Calculated properties

r2SCAN gives an O atom (neighbours Ga at 1.93 Å (which has 4 O), Zn at 1.97 Å (4 O), Zn at 2.01 Å (4 O), In at 2.33 Å (4 O); 3.27 Å from the defect) at an O vacancy holding one H (charge 0; as H on metal; the missing O was bonded to 1 In, 1 Ga and 1 Zn; nearest metals Ga at 1.9 Å, Zn at 2.3 Å, In at 2.3 Å, Zn at 2.7 Å and In at 3.2 Å) in a-InGaZnO4 (low density, 5.24 g/cc) (remark: a learned potential made the glass; it may ionize in a larger cell; this form is never the stable one in HSE06) a s-projected atomic spin population (PAW sphere) of 0.013 electrons and a p-projected spin density integrated over the atomic PAW sphere of 0.063 electrons. HSE06-D3(BJ)//r²SCAN+rVV10 gives the reaction O-H* + SiHCl3 → O-SiCl3* + H2 (first ligand exchange) on α-cristobalite SiO2(101) with 4.9 single silanols per nm² (1.63 nm² cell) (remark: r2SCAN+rVV10 missed its lab check on barriers) an energy barrier relative to the adsorbed reactants of 1.53 eV, an energy of the transition state with respect to the infinitely separated reactants of 0.99 eV, a back-reaction barrier from the surface-bound products of 2.32 eV and a largest energy rise from any state to any later state along the reaction coordinate, including product desorption of 1.53 eV.